First-principles data

At the r2SCAN meta-GGA level, a Zn atom (bonded to 4 O; 3.18 Å from the defect) at interstitial H (charge -1; as H on metal; nearest metals Zn at 1.6 Å, Zn at 1.7 Å, Zn at 2.8 Å, Zn at 3.1 Å and Zn at 3.2 Å) in amorphous GaZnO_x (Ga/Zn = 1/5) (remark: such values missed their lab check; a learned potential made the glass; usually not the lowest form at this charge; includes a lasting rearrangement of the glass) shows a quadrupole coupling C_Q of ⁶⁷Zn of -20.0 MHz and a field-gradient asymmetry η of 0.52.
At the HSE06 on r²SCAN geometries level, a Zn atom (neighbours O at 1.83, 1.89 and 1.99 Å; nearest metal Zn at 2.82 Å; 2.47 Å from the defect) at an O vacancy (charge +2; the missing O was bonded to 1 Ga and 3 Zn; nearest metals Zn at 2.0 Å, Zn at 2.5 Å, Zn at 2.8 Å, Zn at 2.8 Å and Ga at 3.0 Å) in amorphous indium gallium zinc oxide with an atomic ratio of In:Ga:Zn = 1:3:6 (remark: such values missed their lab check; a learned potential made the glass; includes a lasting rearrangement of the glass) shows a quadrupole coupling C_Q of ⁶⁷Zn of 50.0 MHz and a field-gradient asymmetry η of 0.75.
According to LAK on r²SCAN geometries, a Zn atom (bonded to 4 O; 3.31 Å from the defect) at an O vacancy (charge 0; the missing O was bonded to 1 Ga and 3 Zn; nearest metals Ga at 1.4 Å, Zn at 1.6 Å, Zn at 2.2 Å, Zn at 2.3 Å and Zn at 3.2 Å) in amorphous GaZnO_x (Ga/Zn = 1/2) (remark: such values missed their lab check; a learned potential made the glass; the sign means little, as η is near 1) has a quadrupole coupling C_Q of ⁶⁷Zn of -31.8 MHz.